1. monoclinic HfO2 in P21/c, Ba on Hf's site next to C on O's site, charge +1, spin 1/2, on the O site with 3 Hf at a mean 2.08 Å, about C1 symmetry, nucleus: Hf with 6 O at 2.07 to 2.22 Å and 1 C at 2.37 Å, 2.37 Å from the atom with the most spin: r2SCAN on HSE06 geometries (remark: this charge is never the stable one) Voronoi spin population of the atom 0.013 electrons
2. diamond cubic silicon, (Ga_{Si}–Se_{Si}) defect complex, charge 0, spin 1/2, about C3v symmetry, nucleus: Si with 4 Si at 2.36 Å, 5.83 Å from the atom with the most spin, mean of 6 alike: r2SCAN on HSE06 geometries (remark: probably depends on the cell's size) Voronoi spin population of the atom 0.008 electrons
3. α-aluminum oxide, Os_{Al}, charge +1, spin 1, about C1 symmetry, nucleus: Os with 6 O at 1.94 to 2.02 Å, part of the defect and with the most spin: r2SCAN on HSE06 geometries (remark: not fully relaxed) Voronoi spin population of the atom 1.440 electrons
4. C-type yttria, (N_{O}–N_{O}) defect complex, charge -1, spin 1/2, about C2 symmetry, nucleus: Y with 5 O at 2.25 to 2.35 Å and 1 N at 2.35 Å, 2.35 Å from the atom with the most spin, mean of 2 alike: PBEsol on HSE06 geometries (remark: this charge is never the stable one) Voronoi spin population of the atom 0.027 electrons
5. HfZrO4 in Pc, C on O's site next to La on Hf's site, polar orthorhombic phase, Hf and Zr in alternate (001) planes, charge 0, spin 1/2, on the O site with 2 Hf and 2 Zr at a mean 2.19 Å, about C1 symmetry, nucleus: La with 7 O at 2.29 to 2.79 Å and 1 C at 2.58 Å, part of the defect, 2.58 Å from the atom with the most spin: r2SCAN on HSE06 geometries (remark: this charge is never the stable one) Voronoi spin population of the atom 0.016 electrons
6. zincblende boron nitride, Mn_{B}, charge 0, spin 2, about D2d symmetry, nucleus: Mn with 4 N at 1.81 to 1.82 Å, part of the defect and with the most spin: HSE06 (remark: the ground state is unsure) Voronoi spin population of the atom 3.517 electrons, N_s↑ − N_s↓ in the atom's PAW sphere 0.022 electrons, site-projected net spin of p character (PAW sphere) 0.110 electrons, atomic d spin population ρ_d (PAW sphere) 3.350 electrons
7. β-silicon carbide, (B_{Si}–V_{Si}) defect complex, 3C polytype, charge -1, spin 1, about Cs symmetry, nucleus: Si with 4 C at 1.85 to 1.90 Å, 3.72 Å from the atom with the most spin, mean of 4 alike: r2SCAN on HSE06 geometries (remark: the ground state is unsure; may be spin-contaminated) Voronoi spin population of the atom 0.006 electrons
8. zinc-blende GaAs in F-43m, Ti on Ga's site, charge 0, spin 1/2, about D2d symmetry, nucleus: Ga with 4 As at 2.45 to 2.46 Å, 4.04 Å from the atom with the most spin, mean of 8 alike: HSE06 Voronoi spin population of the atom 0.006 electrons, N_s↑ − N_s↓ in the atom's PAW sphere 0.003 electrons, site-projected net spin of p character (PAW sphere) 0.004 electrons
9. rutile stannic oxide, Cd_{Sn}, charge +1, spin 3/2, about C1 symmetry, nucleus: Sn with 6 O at 2.06 to 2.07 Å, 3.92 Å from the atom with the most spin, mean of 2 alike: PBEsol on HSE06 geometries (remark: another electronic state than HSE06's) Voronoi spin population of the atom -0.001 electrons
10. zincblende indium(III) phosphide, (C_{P}–V_{P}) defect complex, charge +1, spin 1/2, about Cs symmetry, nucleus: In with 4 P at 2.55 to 2.60 Å, 8.4 Å from the atom with the most spin, mean of 2 alike: PBEsol on HSE06 geometries (remark: this charge is never the stable one) Voronoi spin population of the atom 0.005 electrons
11. m-zirconium dioxide, (Si_{Zr}–Y_{Zr}) defect complex, charge 0, spin 1/2, about C1 symmetry, nucleus: Si with 4 O at 1.63 to 1.69 Å, part of the defect, 3.23 Å from the atom with the most spin: r2SCAN on HSE06 geometries (remark: a lower, rearranged state exists) Voronoi spin population of the atom -0.001 electrons
12. zincblende gallium(III) phosphide, (S_{P}–V_{Ga}) defect complex, charge -1, spin 1/2, about Cs symmetry, nucleus: P with 4 Ga at 2.36 to 2.41 Å, 3.98 Å from the atom with the most spin, mean of 2 alike: r2SCAN on HSE06 geometries Voronoi spin population of the atom 0.039 electrons
13. A-type lanthana, Sn_{La}, charge 0, spin 1/2, about C3v symmetry, nucleus: La with 7 O at 2.35 to 2.71 Å, 3.63 Å from the atom with the most spin, mean of 3 alike: r2SCAN on HSE06 geometries (remark: this charge is never the stable one) Voronoi spin population of the atom 0.003 electrons
14. zircon-type hafnium orthosilicate, Sn_{Hf}, charge +1, spin 1/2, about C1 symmetry, nucleus: Si with 4 O at 1.60 to 1.66 Å, 1.66 Å from the atom with the most spin: HSE06 Voronoi spin population of the atom -0.006 electrons, N_s↑ − N_s↓ in the atom's PAW sphere -0.003 electrons, site-projected net spin of p character (PAW sphere) -0.007 electrons
15. hexagonal gallium(III) nitride, Ru_{Ga}, charge -1, spin 2, about Cs symmetry, nucleus: Ru with 4 N at 2.13 to 2.16 Å, part of the defect and with the most spin: DD-PBE0 on HSE06 geometries (remark: the ground state is unsure) Voronoi spin population of the atom 2.998 electrons